| Crystal | Symmetry | Theory | Splitting of the top two valence bands [eV] |
|---|---|---|---|
| Li4InRh3O8 | R-3m | DFT (r2SCAN) | 0.17 |
| tin tetraborate | Pmn21 | DFT (r2SCAN) | 0.16 |
| Ba2TiSe4 | P21/m | r2SCAN+rVV10 | 0.01 |
| C16H16BeN2O3 | P-1 | r2SCAN+rVV10 | 0.01 |
| Rb2ZnSnSe4 | I-42m | r2SCAN+rVV10 | 0.00 |
| Sc2Ti2O5S2 | I4/mmm | DFT (r2SCAN) | 0.00 |
| KTmCl4 | C2/c | r2SCAN+rVV10 | 0.00 |
| Tl4SnS4 | P21/c | r2SCAN+rVV10 | 0.03 |
| Rb5AuCl4 | I4/mmm | r2SCAN+rVV10 | 1.08 |
| Pr3WO6Cl3 | P63/m | DFT (r2SCAN) | 0.01 |
| C2PCl9 | R-3m | r2SCAN+rVV10 | 0.07 |
| Rb2NaYCl6 | P21/c | r2SCAN+rVV10 | 0.00 |
| BaPdO3 | P63mc | DFT (r2SCAN) | 0.00 |
| KBaSbO4 | I4mm | DFT (r2SCAN) | 0.00 |
| RbHBrCl | Cm | r2SCAN+rVV10 | 0.00 |
| Ba2ScGaO5 | Imma | DFT (r2SCAN) | 0.00 |
| CsAsCl6 | C2/c | r2SCAN+rVV10 | 0.02 |
| Rb4AgBr3 | Cmmm | r2SCAN+rVV10 | 2.42 |
| NaMg2RuH7 | P63/mmc | DFT (r2SCAN) | 0.00 |
| TlH3F4 | R-3c | DFT (r2SCAN) | 1.27 |
| CsErS2 | R-3m | r2SCAN+rVV10 | 0.00 |
| magnesium dititanate | P21 | DFT (r2SCAN) | 0.02 |
| Cs2BO2(OH) | Pnma | DFT (r2SCAN) | 0.00 |
| TlNbB2O6 | Pna21 | DFT (r2SCAN) | 0.00 |
| Sr2As2S5 | Pca21 | DFT (r2SCAN) | 0.00 |
| Sr2GaAlSe5 | Cmc21 | r2SCAN+rVV10 | 0.00 |
| K3Cd2ZnF9 | P-3m1 | DFT (r2SCAN) | 0.00 |
| SrPbZn2O2S2 | P3m1 | DFT (r2SCAN) | 0.00 |
| C4H7CdIN2OS2 | P21/c | r2SCAN+rVV10 | 0.00 |
| Li8N2Se | I41md | DFT (r2SCAN) | 0.00 |
| Hg3SnTe2F6 | C2/m | r2SCAN+rVV10 | 0.06 |
| C17H11ClO2 | P21 | r2SCAN+rVV10 | 0.00 |